Computed values

[rev-vdW-DF2//r2SCAN+rVV10] bare GaAs(110), etch step *GaCl2 + Cl2(g) → *GaCl2-Cl + Cl (on 1 As), where Cl is shared with Ga (Cl2 splitting its Cl-Cl bond; once the site has reacted with 2 Cl2), 1.35 nm² cell (remark: not checked against measurements; a barrierless path may exist; a higher saddle may lie on the way; a lower path may exist; the molecule first splits at other atoms; the saddle covers only a later part of the step; the saddle covers only part of the step): reverse barrier = 0.15 eV
[r2SCAN on r2SCAN+rVV10 geometries] hydroxylated m-HfO2(-111) with terminal and bridging OH coverages of 2.3 and 2.3 nm⁻², adsorbed product of the step O-H* + O-MoO2Cl* → (O)2MoO2* + HCl (earlier: MoO2Cl2 binds at O-H and loses Cl as HCl), coverage 0.76 per nm² (remark: the product may have lower forms): shift of the vacuum level by the adsorbate (relative to the adsorbate-free surface) = 0.66 eV
[r2SCAN] C_Si–H complex near the interface between SiO2 and the polar faces of 4H-SiC, 3.8 Å into the 4H-SiC from interface 2, the C face, (000-1), of 4H-SiC against SiO2 (remark: one site in one model; the passivant doesn't stay bonded at the defect; the same calculation in HSE06 missed its lab check): transition level above valence band of 4H-SiC (+1/0) = 1.04 eV, transition level above valence band of 4H-SiC (0/-1) = 2.32 eV
[HSE06] 4H-SiC, Si–F complex (Si_C–F_i), on the quasi-cubic site of C, net spin 0 μB at charge +3 and 1 μB at charge +2 (remark: one charge is never the lowest (negative U); such barriers missed their lab check, and real ones can be far lower): classical capture barrier from the configuration-coordinate curves (hole capture at charge +2) = 0.08 eV
[r2SCAN on HSE06 geometries] α-GaN, Al–F complex (Al_Ga–F_N), charge +1, spin 1/2, about Cs symmetry, nucleus: Ga with 4 N at 1.94 to 1.95 Å, 3.13 Å from the atom with the most spin, mean of 2 alike (remark: this charge is never the stable one; the isotropic part lacks core polarization; in a test radical the isotropic part was over 25% off the all-electron value): isotropic ⁶⁹Ga hyperfine coupling a = 61.2 MHz, axial ⁶⁹Ga hyperfine coupling b (A∥ = a + 2b) = 2.68 MHz
[r2SCAN+rVV10] surface obtained by adsorbing 9.3 HCl per nm² on the bare (111) face of bixbyite-structured Y2O3, 1.94 nm² cell (remark: a rebuilt layer, which a real surface needn't reach): shift of the vacuum level from the unmodified surface (against the potential deep in the slab) = 1.50 eV
[LC-ωPBE-D3(BJ)/SMD//B3LYP-D4] Si–N bond rupture upon H3PO4 attack on the silicon nitride model compound Si(NHSiH3)(NH2)2-NH2 in aqueous media, 3 further explicit waters, etchant at 1 mol/L, associative path (remark: this method missed its lab check): Gibbs energy of the fourth intermediate relative to the separated reactants (adduct, 25 °C) = -63.1 kJ/mol, Gibbs energy of the fifth intermediate relative to the separated reactants (adduct, 25 °C) = -115.2 kJ/mol
[optB88-vdW//rev-vdW-DF2] BHF2 on Rh(100) (remark: the same calculation in rev-vdW-DF2 missed its lab check; some starts fell apart, so it may be short-lived): adsorption energy (negative if bound) = -0.14 eV, formation energy (against HF(g), BH3(g) and H2(g)) = -3.15 eV
[r2SCAN] amorphous oxide with a metal composition of In:Ga:Zn = 1:3:2, Zn atom (neighbours O at 1.97, 1.98 and 1.99 Å; H at 1.68 Å; nearest metal Ga at 2.89 Å; 1.68 Å from the defect) at interstitial H (charge -1; as H on metal; nearest metals Zn at 1.7 Å, Zn at 1.7 Å, Ga at 2.6 Å, Ga at 3.0 Å and Zn at 3.6 Å) (remark: such values missed their lab check; a learned potential made the glass; usually not the lowest form at this charge): quadrupole coupling C_Q of ⁶⁷Zn = 20.3 MHz, field-gradient asymmetry η = 0.48
[r2SCAN+rVV10//rev-vdW-DF2] Al3Ta(110) surface reaction (CH3)3CNH2* → (CH3)3CNH* + H* (Al-terminated slab, 17.2 at./nm² of preadsorbed Al), 1.4 nm² cell (remark: not checked against measurements): reaction energy (each species adsorbed separately) = -0.61 eV
[CCSD(T)//ωB97X-D3(BJ)] gaseous SbMe2Ph, name: dimethyl(phenyl)antimony (remark: not checked against measurements): vertical ionization energy = 8.36 eV, adiabatic ionization energy = 7.73 eV
[r2SCAN with a full core hole] amorphous InZnO_x (In/Zn = 5/1), O atom (neighbours In at 2.16 Å (which has 5 O), In at 2.21 Å (6 O), In at 2.27 Å (6 O), In at 2.29 Å (6 O)), defect-free, quenched sample 4, 1 eV broadening, energy scale calibrated to ZnO's measured peak (remark: not checked against measurements; a learned potential made the glass): peak cross-section of the O K-edge absorption (1st of 3 peaks) = 1.11 Mb, peak cross-section of the O K-edge absorption (2nd of 3 peaks) = 0.74 Mb, peak cross-section of the O K-edge absorption (3rd of 3 peaks) = 0.36 Mb
[r2SCAN] a-In-La-O (In:La = 5:1) containing an H_i defect, charge +1, as a hydroxyl whose O is bonded to In at 2.27 Å, La at 2.35 Å, with the next O 1.66 Å from H (remark: a learned potential made the glass; this method's wavenumbers just missed their lab check): harmonic O-H stretch wavenumber = 3205 cm-1, O-H bond length = 0.987 Å, Bader charge of H = 0.60 e
[r2SCAN+rVV10] m-HfO2(-111) fluorinated to 18.3 F per nm², reaction Hf(py)* + 4 F* → Hf vacancy + HfF4(py)(g) (py = pyridine) at a top Hf atom (originally bonded to 6 F; already out on the surface, 6.3 Å from its lattice site), in a rebuilt form of the surface, 1.31 nm² cell (remark: not checked against measurements; the surface has many rebuilt forms, and lower ones may exist; the surface is metastable, as it has a lower form): desorption energy of the etch product = 3.27 eV
[HISS] near-interfacial H_i defect in an a-HfO2/a-Al2O3 stack, 1.1 Å into the amorphous Al2O3 from interface 1, bonded to 1 O at charge +1, bonded to 1 Al + 1 Hf at charge -1 (remark: one site in one model; its depth differs with its charge; the same calculation in HSE06 missed its lab check): effective correlation energy U (charge 0) = -3.28 eV
[ωB97M-V//ωB97X-D3(BJ)] gas-phase dissociation Cu(nacnac)(N2)⁺ → Cu(N2)⁺ + nacnac, nacnac: N,N'-dimethyl-2,4-pentanediiminato (remark: not checked against measurements): dissociation energy at 0 K = 4.18 eV
[DD-RSH-CAM] wurtzite BeO in P63mc, Rh on Be's site: zero phonon line (hole capture at charge -1) = 6.80 eV, relaxation energy (hole capture at charge -1) = 1.09 eV, mean phonon energy (hole capture at charge -1) = 109 meV, lower bound on the Huang Rhys factor (hole capture at charge -1) = 9.9, classical barrier to nonradiative capture (hole capture at charge -1) = 7.53 eV, emission peak if radiative (hole capture at charge -1) = 5.72 eV
[optB88-vdW//rev-vdW-DF2] decomposition of surface-bound Ir(cyclo-C(CH2CH2)CHCHCHCH) to adsorbed Ir and adsorbed cyclo-C(CH2CH2)CHCHCHCH on iridium (100) (remark: this method puts whole depositions too far uphill; an adsorbate's ring lies on the surface, and has nearly left its metal): reaction energy (each species adsorbed separately) = -0.02 eV
[rev-vdW-DF2] adsorbed SiIN(CH3)2 on the Mo–Si-terminated t-MoSi2(110) surface (t = tetragonal) (remark: an adsorbate has partly split; some starts fell apart, so it may be short-lived): Si-I bond length within the adsorbate = 3.12 Å
[PBEsol ΔSCF on r2SCAN+rVV10 geometries] bare NiAl (110) substrate, Cl atom (bonded to W, and to Ni of the surface) of intact adsorbed WCl6, coverage 1.08 per nm² (remark: not checked against measurements; partly dissociated, with a bond stretched by over 18%; may be in another magnetic state; at best metastable, as a reacted form is lower): core-level Cl 2p3/2 binding-energy shift (relative to Cl bonded to W in gaseous WCl6, after adding the adsorbate-free surface's work function) = -1.90 eV
[rev-vdW-DF2] α-cristobalite SiO2(101) surface with 4.9 single silanol groups per nm², band of the Si-O stretch of OH bonded to Si (mixed with the motion of the slab's own bonds; one mode per cell) at the reacting site after the step O-HfBr3* + H2S → O-HfBr2(SH)* + HBr (earlier: HfBr4 binds at O-H and loses Br as HBr), 1.6 nm² cell (remark: the product may have lower forms): mean length of the stretching bonds = 1.628 Å
[r2SCAN+rVV10] wurtzite-structure BeO with 4.17% of its cation sites occupied by Mg, stress-free, one quasi-random Be46Mg2O48 cell, uniform polarization reversal through the layered hexagonal structure: spontaneous polarization (half the charge switched along c) = 121.6 μC/cm², mean travel of the anions relative to the cations = 1.070 Å, effective charge of an anion over its travel = -1.98 e
[RPBE//rev-vdW-DF2] ethyl-to-ethylene step CpRu(CO)2Et* → CpRu(CO)2(C2H4)* + H* on Ru(10-15) with a precoverage of 8.9 NH per square nanometre, 1.69 nm² cell (remark: the reactant is unbound in this method, so this means little): activation barrier from the adsorbed reactant = 0.97 eV
[r2SCAN+rVV10] amorphous Ga2O3, reaction Ga-O + HCl → Ga-Cl + H-O of one molecule with one Ga-O bond, at one 1.79 Å bond picked for a low transition state and for a low product, with the attacked Ga bonded to 4 O, and the leaving O to 2 Ga at an angle of 103° to the bond (remark: this method missed its lab check on reaction energies; a learned potential made the glass; other bonds change too; the search is unsure in glasses with a metal; the molecule falls apart with no barrier; the attacked bond doesn't fully break): free energy of reaction (each gas at 1 bar, 25 °C) = -1.10 eV, free energy of reaction (each gas at 1 bar, 400 °C) = -0.53 eV, free energy of reaction (each gas at 1 bar, 900 °C) = 0.20 eV